| compound | case | functional | remark | magnetic moment at the Co solute site [μ_B] |
|---|---|---|---|---|
| Co-on-Al substitutional defect at a CsCl-type RuAl Σ5 (210)[001] symmetric tilt CSL boundary | 0.84 solute atoms/nm² | r²SCAN | the functionals differ on the solute's moment | 2.07 |
| Co-for-Ni substitution at the Σ7 [-111] (321) symmetrical tilt GB of NiAl (CsCl prototype) | 1.09 solute atoms/nm² | r²SCAN | the functionals differ on the solute's moment | 0.99 |